Simulation summary

## monoclinic BaSnS2 [P2_1/c]
r²SCAN results
mean electron effective mass: 0.74 electron masses